Calculated properties

Q: What does DFT (r2SCAN) give for ZrMnGe (P-62m, hexagonal) (remark: doubtful: it includes the strain energy of another functional's geometry)?
A: The energy of formation is -0.7 eV/atom.

Task: estimate the hybrid DFT (HSE06) result for LiAlSe2 (I-42d) (remark: doubtful: it includes the strain energy of another functional's geometry).
Answer: energy of formation -1.2 eV/atom